formula, method, remark, result
stepped Nb(110) surface with a single Mg adatom at a close-packed step, transition-state theory on RPBE with PBEsol's prefactor, "the same calculation in r2SCAN+rVV10 missed its lab check on barriers; the slab's magnetism may be an artefact; only a scale, as the barrier is under 3 kT", "intralayer hop rate per path on the terrace, 100 °C 1.5e+11 s⁻¹; intralayer hop rate per path on the terrace, 250 °C 3e+11 s⁻¹; intralayer hop rate per path on the terrace, 400 °C 4.4e+11 s⁻¹"
single Pd adatom at an A step (with a square microfacet) of Os(0001), transition-state theory on PBEsol with r²SCAN+rVV10's prefactor, the same calculation in r2SCAN+rVV10 missed its lab check on barriers, "intralayer hop rate per path on the terrace, 25 °C 1.6e+08 s⁻¹; intralayer hop rate per path on the terrace, 100 °C 1.1e+09 s⁻¹; intralayer hop rate per path on the terrace, 250 °C 9.4e+09 s⁻¹; intralayer hop rate per path on the terrace, 400 °C 3.1e+10 s⁻¹"
single Mg adatom at an A step (with a square microfacet) of Pt(111), transition-state theory on RPBE with PBEsol's prefactor, "the same calculation in r2SCAN+rVV10 missed its lab check on barriers; only a scale, as the barrier is under 3 kT", "intralayer hop rate per path on the terrace, 250 °C 2.4e+11 s⁻¹; intralayer hop rate per path on the terrace, 400 °C 4.3e+11 s⁻¹"
stepped Cu(100) surface with a single Sb adatom at a close-packed step, transition-state theory on r²SCAN+rVV10, this method missed its lab check on barriers, "intralayer hop rate per path on the terrace, 25 °C 5.6 s⁻¹; intralayer hop rate per path on the terrace, 100 °C 1200 s⁻¹; intralayer hop rate per path on the terrace, 250 °C 570000 s⁻¹; intralayer hop rate per path on the terrace, 400 °C 1.7e+07 s⁻¹"